{"formula": "HfPtGe2(100)", "sg": "Pmn2_1", "case": "5.8 Å thick film", "xc": "DFT-PBE", "workfunction [eV]": 4.3}
{"formula": "RuCoSi2Sb2(11-20)", "sg": "R3m", "case": "8.3 Å thick film", "xc": "DFT-PBEsol", "workfunction [eV]": 4.6}
{"formula": "NbSi2", "case": "(0001) surface slab, roughly 9 Å in thickness, outermost Nb sites occupied by Ta", "xc": "DFT-r2SCAN", "workfunction [eV]": 4.1}
{"formula": "Cd(001)", "sg": "I4/mmm", "case": "13.0 Å thick film", "xc": "DFT-PBEsol", "workfunction [eV]": 3.8, "experimental value": "Cd (hexagonal close packed, P63/mmc): work function = 4.22 eV"}
{"formula": "MnCo(11-20)", "sg": "P-6m2", "case": "3.7 Å thick film", "xc": "WC", "remark": "doubtful", "workfunction [eV]": 4.2}
{"formula": "YCBr", "sg": "C2/m", "case": "2D sheet, 2-layer stack", "xc": "DFT-PBE", "workfunction [eV]": 4.5}
{"formula": "Zr2NiP(010)", "sg": "P2_1/m", "case": "7.3 Å thick film", "xc": "DFT-PBE", "workfunction [eV]": 3.6}
{"formula": "Mo2Ga5(100)", "sg": "P4/mbm", "case": "9.1 Å thick film", "xc": "DFT (LDA)", "workfunction [eV]": 4.5}
{"formula": "Cu3Au-type PdCu3(111)", "case": "8.6 Å thick film", "xc": "DFT (LDA)", "workfunction [eV]": 5.1}
{"formula": "Li3Sb", "sg": "Pm-3m", "case": "(111) surface, 7.1 Å film", "xc": "DFT (LDA)", "workfunction [eV]": 4.0}
{"formula": "MoPI", "sg": "P63mc", "case": "sheet, 1 layer", "xc": "r²SCAN+D3(BJ)", "remark": "doubtful", "workfunction [eV]": 3.4}
{"formula": "Ni3Al4(001)", "sg": "C2/m", "case": "4.5 Å thick film", "xc": "DFT-PBEsol", "workfunction [eV]": 4.5}
{"formula": "fluorite-type CoSi2(110)", "case": "9.4 Å thick film", "xc": "RPBE", "workfunction [eV]": 4.6, "experimental value": "CoSi2 (Fm-3m): work function = 4.4 eV"}
{"formula": "γ-TiAl(101)", "sg": "P4/mmm", "case": "6.9 Å thick film", "xc": "DFT (LDA)", "workfunction [eV]": 4.5}
{"formula": "TiSn2Se6", "sg": "C2/m", "case": "2D sheet, 2-layer stack", "xc": "PBE+D3(BJ)", "workfunction [eV]": 5.6}
{"formula": "half-Heusler ScAuSn(110)", "sg": "F-43m", "case": "9.2 Å thick film", "xc": "DFT (LDA)", "workfunction [eV]": 4.0}